{"formula": "RuSi", "sg": "Pm-3m", "case": "Cr migration by the vacancy mechanism, on Ru's site, paired with a vacancy of Ru", "xc": "PBEsol on r2SCAN geometries", "remark": "not checked against measurements; may not be converged with the cell's size", "impurity–vacancy binding energy (positive if attractive) [eV]": -0.18}